First-principles data

| Crystal | Symmetry | Case | Theory | Remark | Result |
|---|---|---|---|---|---|
| Cu6Zn | R-3m | +1.5% biaxial strain in the (0001) plane | PET-OMat-S (machine-learned potential) | - | E_strain 3.654 meV/atom; average of the two in-plane principal stresses (tension taken as positive) 3.107 GPa |
| In2Al3P2As3 | R3m | -0.5% biaxial strain in the (11-20) plane | GFN1-xTB (tight binding) | - | E_strain -1.811 meV/atom; average of the two in-plane principal stresses (tension taken as positive) 0.788 GPa |
| B1 CdSe | - | +2.4% uniaxial strain along [111] | SCAN | - | E_strain 3.352 meV/atom; uniaxial stress (tension positive) 2.171 GPa |
| AgTe2Se | I4/mmm | -3% uniaxial strain along [001] | r2SCAN meta-GGA | doubtful | E_strain 5.379 meV/atom |
| MgSnAs2 | R3m | +1.5% uniaxial strain along [0001] | MACE-MPA-0 (machine-learned potential) | - | E_strain 0.893 meV/atom; uniaxial stress (tension positive) 0.673 GPa |
| MgZn2O3 | Imm2 | -2.4% uniaxial strain along [001] | rigid-ion Morse (force field) | - | E_strain 0.761 meV/atom; uniaxial stress (tension positive) -0.785 GPa |
| GeSi4 | R-3m | -1.5% uniaxial strain along [1-100] | GFN1-xTB (tight binding) | - | E_strain 1.845 meV/atom; uniaxial stress (tension positive) -1.765 GPa |
| Co3Ag2Cu | P3m1 | +1.6% biaxial strain in the (0001) plane | EAM (force field) | - | E_strain 4.932 meV/atom; average of the two in-plane principal stresses (tension taken as positive) 3.552 GPa |
| C15 ScAl2 | - | -0.75% uniaxial strain along [111] | PET-OMAD-S (machine-learned potential) | - | E_strain 0.455 meV/atom; uniaxial stress (tension positive) -1.084 GPa |
| Ge3Si3N8 | R3 | +3% shear strain between [0001] and [11-20] | PET-OMat-S (machine-learned potential) | - | E_strain 3.287 meV/atom; τ 3.251 GPa |
| InSn | P63/mmc | -0.5% biaxial strain in the (11-20) plane | DFT (PBEsol) | - | E_strain 0.188 meV/atom; average of the two in-plane principal stresses (tension taken as positive) -0.205 GPa |
| RbZn4As3 | P4/mmm | +1.6% uniaxial strain along [110] | DFT (PBEsol) | - | E_strain 0.560 meV/atom; uniaxial stress (tension positive) 0.625 GPa |
| Al3GaSb2As2 | Fmm2 | +0.8% biaxial strain in the (001) plane | MACE-MPA-0 (machine-learned potential) | - | E_strain 0.767 meV/atom; average of the two in-plane principal stresses (tension taken as positive) 0.577 GPa |
| CdZnTiSe4 | I-4 | +3% biaxial strain in the (001) plane | PET-OMAD-S (machine-learned potential) | - | E_strain 6.930 meV/atom; average of the two in-plane principal stresses (tension taken as positive) 1.396 GPa |
| 3C-SiC | F-43m | +2% uniaxial strain along [110] | PET-MAD-S 1.6 (machine-learned potential) | - | E_strain 5.414 meV/atom; uniaxial stress (tension positive) 8.187 GPa |
| Hf3SiO8 | C2/m | +2% biaxial strain in the (010) plane, other dimensions held | DFT (PBE) | doubtful | E_strain 11.53 meV/atom |